First-principles data

According to r2SCAN on HSE06 geometries, Y_Al–v_Al in AlN (charge 0, spin 3/2, about Cs symmetry, nucleus: N with 3 Al at 1.87 to 1.89 Å, with the most spin, mean of 2 alike) has a C_Q(¹⁴N) of 5.19 MHz and an atomic spin population (Voronoi partitioning) of 0.790 electrons.